A primary knock-on nitrogen atom in boron nitride (hexagonal BN structure, bonded to 3 B, 192-atom cell at 0 K, at r2SCAN+rVV10's lattice, kicked along [1 -0.55 -0.45 -0.43], 45° from pointing at a bonded neighbour, on a line that passes 0.6 Å from the N atom 5.0 Å ahead) was studied in r²SCAN molecular dynamics, where its maximum PKA displacement at a recoil energy of 11.9 eV equals 1.31 Å, its maximum PKA displacement at a recoil energy of 14.3 eV equals 1.51 Å, its maximum PKA displacement at a recoil energy of 17.2 eV equals 1.74 Å, its maximum PKA displacement at a recoil energy of 20.6 eV equals 2.05 Å, its maximum PKA displacement at a recoil energy of 22.6 eV equals 2.35 Å and its maximum PKA displacement at a recoil energy of 24.8 eV equals 3.02 Å.